When Zr3Ru (space group Immm, orthorhombic) is calculated with HSE06, the calculated energy band gap is 0.00 eV. We ran HSE06 on SrPdAs (space group P63/mmc, hexagonal) (in the SrPdP lattice) and found that its calculated energy band gap is 0.00 eV. When CrLi8 (space group I4/mmm, tetragonal) is calculated with HSE06, the calculated energy band gap is 0.00 eV. We ran WC on CaO2 (space group Cmcm, orthorhombic) (+3% (001) biaxial strain) and found that its calculated energy band gap is 2.44 eV. We ran HSE06 on Nb2Hf2GeSi (space group P4mm, tetragonal) (in the Nb2Ti2GeSi lattice) and found that its calculated energy band gap is 0.00 eV. When Ti2Pd3 (space group C2/m) is calculated with WC, the calculated energy band gap is 0.00 eV. When Hf2SbS (space group R3m, rhombohedral) is calculated with r2SCAN+rVV10, the calculated energy band gap is 0.00 eV. We ran HSE06 on Sr2Si3Al (space group P-6m2, hexagonal) (in the Sr2Ga3Al lattice) and found that its calculated energy band gap is 0.00 eV. When Ca3W2As6 (space group I4/mmm, tetragonal) is calculated with HSE06, the calculated energy band gap is 0.00 eV. When LaSc2In3N6 (space group P3m1, trigonal) is calculated with r²SCAN, the calculated energy band gap is 1.01 eV. We ran WC on SrNbP2O8 (space group C2/m, monoclinic) (remark: doubtful: a missing or small moment may come from starting with too little spin, or none) and found that its calculated energy band gap is 0.00 eV. When NbTaC (space group P21/m) is calculated with r2SCAN+SOC, the calculated energy band gap is 0.00 eV. We ran HSE06 on LiAl3 (space group Cmmm) and found that its calculated energy band gap is 0.00 eV. When MgHg2ZnS4 (space group R3m, rhombohedral) is calculated with HSE06, the calculated energy band gap is 1.56 eV. When TiGaSi (space group Cmcm, orthorhombic) (+2.4% (001) biaxial strain) is calculated with PBEsol, the calculated energy band gap is 0.00 eV. We ran r2SCAN+rVV10 on Cd4Mg2Se5Te (space group P3m1) (at 0.5 GPa) and found that its calculated energy band gap is 0.66 eV.